First-principles data

monoclinic PtHf2S4Te2 in Cm; r2SCAN+D3(BJ); E_f -1.1 eV/atom
NaAgH3 in I4/mmm; PBEsol (remark: without LO-TO splitting); highest optical phonon frequency at Γ 1333 cm-1
D019 Mg3Y; HSE06; theoretical bandgap energy 0.0 eV
LuAsTe in P4/nmm; HSE06; theoretical bandgap energy 0.0 eV
Rh2CuAl in P4/mmm, on the lattice of Ni2CuAl; r2SCAN+rVV10; resistivity–mean free path product in the basal plane 5.802 10⁻¹⁶ Ω m²; ρλ product along [001] 6.323 10⁻¹⁶ Ω m²
trigonal TlScGeCl6 in P312; PBEsol; single-crystal elastic constant C13 13.68 GPa; single-crystal elastic constant C33 16.30 GPa; single-crystal elastic constant C44 8.05 GPa; Poisson's ratio (Hill) 0.353; isotropic aggregate VP 2.819 km s⁻¹; S-wave velocity of the polycrystalline material 1.344 km s⁻¹
Rb2PbCd2Se4 in C2/m, +3% uniaxial strain along [010]; WC; strain energy 3.588 meV atom⁻¹; uniaxial normal stress (compression negative) 1.290 GPa
monoclinic La4Te3SeS2 in Pm; r2SCAN+D3(BJ); mean atomic volume 35 A^3/atom
tetragonal InCd2AgS4 in I-42m; PBEsol; mean atomic volume 24 A^3/atom
orthorhombic Mg2SbAsO6 in Cmcm; LDA; mean electronic dielectric constant ε∞ 3.515; n_avg (long-wavelength limit, mean over directions) 1.875
Zr2TaC3 in Immm; PBEsol; E_f -0.9 eV/atom
tetragonal BiMgNaO4 in I-4, at 20 GPa; HSE06; lattice parameter a 5.308 Å; c-axis length 5.672 Å; ρ 6.655 g/cm^3; avg. NN distance rNN 1.952 Å; mean Bi-site bond distance (CN = 4) 1.971 Å
tetragonal Zn2Sc3Sr in P4/mmm; PBEsol; bulk modulus B 48 GPa
hexagonal RuZnAs in P-62m; HSE06 (remark: doubtful: it includes the strain energy of another functional's geometry); E_f -0.1 eV/atom
monoclinic AlBN2 in Pc, +1% axial strain in the [001] direction; HSE06; theoretical bandgap energy 3.9 eV
tetragonal SnAlTi2 in I-4m2; PBEsol; single-crystal elastic constant C13 47.62 GPa; single-crystal elastic constant C33 241.1 GPa; single-crystal elastic constant C44 62.77 GPa; directionally averaged bare plasma frequency 3.548 eV; ab-plane unscreened plasma frequency 3.622 eV; c-axis Drude plasma frequency 3.394 eV